Crystal & System & Method & min. d(Cl–Zr), adsorbate Cl to surface Zr [Å] & min. d(Al–O), adsorbate Al to surface O [Å] & Largest Δd(Al-Cl) on adsorption [Å] & Largest Δd(Al-C) on adsorption [Å] & Largest Δd(C-H) on adsorption [Å] \\
\hline
AlMeCl2 adsorbed on bare monoclinic ZrO2(-111) & coverage 0.75 per nm², intact & r²SCAN+rVV10 & 2.76 & 1.75 & 0.153 & 0.009 & 0.004 \\